Within HSE06+D3(BJ), C₂H₄O₂SSe (space group Pc) (P = 1.5 GPa) is found to have a mean electron effective mass of 0.92 electron masses.
Rb₃TaTe₄ (space group I-43m) (ε_biax = +3.6% in the (001) plane) was studied in PBEsol, where its mean electron effective mass equals 0.79 electron masses.
When Ar (Fm-3m) is measured, the electron mass is 0.45 m_e (solid, from Wannier series of CH3I impurity, impurity exciton spectra). Within MS2, fcc Ar (space group Fm-3m) is found to have a mean electron effective mass of 0.62 electron masses.
Within r2SCAN, Au₂K₂Te₄Zr (space group C2) is found to have a mean electron effective mass of 2.92 electron masses.
Within r2SCAN, LiNaTe₂Zn (space group P3m1) is found to have a mean electron effective mass of 0.15 electron masses.
C₃S₂ (space group Cmce) was studied in r2SCAN, where its mean electron effective mass equals 1.36 electron masses.
ordered Mg₀.₆Hg₀.₄Se (space group I-4m2) was studied in mTASK, where its mean electron effective mass equals 0.27 electron masses.
Within PBEsol, ordered Mg₀.₂Zn₀.₈S₀.₂Se₀.₈ (space group I-4m2) is found to have a mean electron effective mass of 0.12 electron masses.